Computed values

At the RPBE-D3//r2SCAN+rVV10 level, NF3 adsorbed on hydroxylated β-Ga2O3(010), with 5.8 terminal OH and 5.8 bridging OH per nm² (coverage 0.73 per nm², intact) (remark: not checked against measurements; at best metastable, as a reacted form is lower in r2SCAN+rVV10) shows an E_slab+ads − E_slab − E_ads,free of -0.15 eV.
At the ωB97M-V//r2SCAN+rVV10 level, CF3COOH adsorbed on bare monoclinic ZrO2(-111) (coverage 0.75 per nm², intact) (remark: not checked against measurements; at best metastable, as a reacted form is lower in r2SCAN+rVV10; a bond of the surface opens) shows an E_slab+ads − E_slab − E_ads,free of -2.26 eV.
According to RPBE-D3//r2SCAN+rVV10, ClF3 adsorbed on Ge(100)-(2×1) with one OH and one H per dimer, all OH on the same side of the row (coverage 0.78 per nm², intact) (remark: not checked against measurements; at best metastable, as a reacted form is lower in r2SCAN+rVV10) has an E_slab+ads − E_slab − E_ads,free of -0.79 eV.
At the ωB97M-V//r2SCAN+rVV10 level, CF2 on the fully C–H terminated 4H-SiC(000-1) surface (coverage 1.02 per nm², intact) (remark: not checked against measurements; at best metastable, as a reacted form is lower in r2SCAN+rVV10) shows an E_slab+ads − E_slab − E_ads,free of -0.14 eV.
According to RPBE-D3//r2SCAN+rVV10, C2H6 on the chlorinated monoclinic HfO2(-111) slab, terminal Cl at 2.3 nm⁻² and bridging Cl at 6.9 nm⁻² (coverage 0.76 per nm², intact) (remark: not checked against measurements) has an E_slab+ads − E_slab − E_ads,free of -0.25 eV.
According to ωB97M-V//r2SCAN+rVV10, atomic N adsorbed on AlN(0001), with three F for every four top Al atoms (coverage 1.00 per nm²) (remark: not checked against measurements; the slab has an unscreened polarization field; a bond of the surface opens) has an E_slab+ads − E_slab − E_ads,free of -2.36 eV and an energy of adsorption from half an isolated N2 molecule of 2.64 eV.
At the r2SCAN+rVV10//rev-vdW-DF2 level, Ir(hfac)(CO)2 adsorbed on Ir(211) precovered with 4.4 Al per nm² (1.82 nm² cell, hfac: hexafluoroacetylacetonate) (remark: the same calculation in rev-vdW-DF2 missed its lab check on clean surfaces; it may split as it lands) shows a chemisorption or physisorption energy (negative if bound) of -6.29 eV.
According to r2SCAN+rVV10//rev-vdW-DF2, Al(N(CH3)2)3 adsorbed on Al/Sc-terminated Al3Sc(111) precovered with 15.3 Al per nm² (2.03 nm² cell) (remark: the same calculation in rev-vdW-DF2 missed its lab check on clean surfaces; the surface itself rearranges) has a chemisorption or physisorption energy (negative if bound) of -2.54 eV and a change in adsorbate binding energy from the clean surface (positive = weakened, negative = strengthened) of -0.41 eV.